DFT results

kyawthuite (bismuth antimonate), at a temperature of 600 K by r²SCAN -> frequency below which heat is carried in 100 nm grains (50%) 74 cm-1, frequency below which heat is carried in 100 nm grains (90%) 289 cm-1
α-mercury sulfide by r2SCAN and r2SCAN+rVV10 (remark: signs depend on the cell's orientation) -> ions' part of the Pockels coefficient (r11) 2.95 pm/V, ions' part of the Pockels coefficient (r41) -1.21 pm/V
spinel tricobalt tetraselenide in Fd-3m, at a temperature of 300 K by r²SCAN -> median free path (heat carriers) 99 nm, median speed (heat carriers) 2.6 km/s, median lifetime (heat carriers) 35 ps
CuInMo2O8 in C2/c, at 300 K by r²SCAN -> median speed (heat carriers along the best direction) 2.2 km/s, median lifetime (heat carriers along the best direction) 5.0 ps